Calculations on a complex of an O vacancy defect and Si replacing Zr in monoclinic zirconium oxide [P2_1/c, no. 14] (charge state 0, 3-fold coordinated O site, C1 symmetry) with RPBE at r2SCAN's lattice yield a mean distance from Si to 2 O neighbours (for the defect's Si) of 1.734 Å.

With PBEsol at r2SCAN's lattice, we obtain for Si on Hf's site next to a vacancy of O in HfZrO4 [Pc] (polar orthorhombic phase, Hf and Zr in alternate (001) planes, charge -1, at a 3-fold site of O, C1 symmetry) a mean distance from Si to 2 O neighbours (for the defect's Si) of 1.743 Å.

With r2SCAN, we obtain for a complex of Si replacing Al and Mg replacing Al in rhombohedral perovskite lanthanum aluminum oxide (C1-symmetric defect with net charge 0) a mean distance from Si to 2 O neighbours (for the defect's Si) of 1.776 Å and a net spin moment of 0 μB.

Calculations on Si on Al's site next to a vacancy of Al in θ-Al2O3 [C2/m] (charge -2, C2h symmetry) with PBEsol at r2SCAN's lattice yield a mean distance from Si to 2 O neighbours (for the defect's Si) of 1.754 Å.